Simulation summary

Formula, Space group, Case, Method, Remark, Calculated band gap [eV], expt.
Sb4SeS6, P2, -, DFT-HSE06, -, 1.29, -
Cs2LiCoH6, P-3m1, -, DFT-HSE06, -, 4.47, -
MoBO3, P63/m, -, DFT-HSE06, -, 3.26, -
InAsS3, Cmc21, -, DD-r²SCANH with spin-orbit coupling, -, 1.58, -
HgGaAsCl2, Fddd, -, DFT-r2SCAN, -, 2.26, -
Nb2TiBi2Ba2O12, Fmm2, -, DFT-HSE06, -, 3.84, -
Bi5NiBaNa3, P21/m, NM calculation, r²SCAN+rVV10, -, 0.00, -
NH4LiZnBr4, Pna21, -, DFT-HSE06, -, 5.28, -
Al2CaO4, P21/m, -, DFT-HSE06, -, 6.89, -
HfSr4Sb4, P-43n, -, DFT-HSE06, -, 1.79, -
GdB3O6, C2/c, -, DFT-HSE06, -, 7.27, -
Sn16RbSi3Sb3, R3m, -, DFT-HSE06, -, 0.42, -
Ti2PoO6, Pbcn, -, r²SCANh, -, 3.70, -
Mg8AgLu2LiS12, P1, -, DFT-HSE06, -, 3.52, -
B4 MgS, -, -, HSEsol, -, 4.43, -
SiO2, Ibam, -, DFT-r2SCAN, -, 6.52, "SiO2 (quartz, P3121): band gap 9.0 eV (approximate)"
Ho2PdGe6, Amm2, -, DFT-r2SCAN, 4f levels left out, 0.00, -
Sn4GePI, Fdd2, -, r²SCANh, -, 0.96, -
Hg3W8Se16, P-3m1, -, HSE06 with spin-orbit coupling, -, 1.58, -
NdCrOSeS, C2/m, -, DFT-r2SCAN, 4f levels left out, 0.47, -
Zr3SnO8, P1, -, G0W0 with spin-orbit coupling, -, 5.57, -
AlBN2, P2, -, DD-RSH-CAM, -, 4.27, -
TaNb5AlSn, Pmm2, -, DFT-r2SCAN, -, 0.00, -
NbZrSr2O6, C2/m, -, DFT-r2SCAN, -, 0.00, -
Cs3CuSiSe4, Cm, -, DD-r²SCANH with spin-orbit coupling, -, 3.63, -
RuP4, C2/c, -, DFT-HSE06, -, 1.86, "RuP4 (r, CdP4 type, P21/c): band gap 0.38 eV (powder, 300 to 500 K, thermal gap, twice the resistivity activation energy, resistivity vs temperature)"
Al6Yb2SrBa6O18, Pnnm, -, DFT-HSE06, -, 2.00, -
KAsS2, Cc, -, DFT-HSE06, -, 2.89, -
orthopyroxene ZnSiO3, -, -, G0W0 with spin-orbit coupling, -, 6.68, -
Mg3Ca3Li2NaSbAs2Te3, P31m, -, HSE06 with spin-orbit coupling, -, 2.25, -
TaAlO4, P2/c, -, DFT-HSE06, -, 5.36, -
WNbC2, Pmm2, -, DFT-r2SCAN, -, 0.00, -